First-principles data

At the HSE06 level, an Y–W defect pair (YHf–WHf) in HfO4Zr (space group No. 7) (alloy with ordered site occupancies, energetically preferred defect structure taken separately for each charge) (remark: it may have changed its form; not checked against measurements) shows a change in formation energy at +2% biaxial strain in the (001) plane (charge +1, Fermi level at the valence band top) of -309 meV.

According to HSE06, a H–Al defect pair (H(i)–Al(Si)) in sinoite (N2OSi2) (ground-state configuration in each charge state) (remark: the supercell may bias an open shell's anisotropy; a charge isn't stable at this strain; not checked against measurements) has a change in formation energy at +2% biaxial strain in the (001) plane (charge +1, Fermi level at the valence band top) of -159 meV.

At the HSE06 level, a Si–Ca defect pair (SiAl–CaAl) in wurtzite AlN (space group No. 186) (ground-state configuration in each charge state) (remark: the spin is unsure; the pair may not be bound; a charge isn't stable at this strain; not checked against measurements) shows a change in formation energy at +2% biaxial strain in the (001) plane (charge +2, Fermi level at the valence band top) of -76 meV.

At the HSE06 level, Si on Hf's site next to a vacancy of O in HfSiO4 (space group I41/amd) (in its lowest form at each charge) (remark: it may have changed its form; not checked against measurements) shows a change in formation energy at +2% biaxial strain in the (001) plane (charge +2, Fermi level at the valence band top) of 378 meV.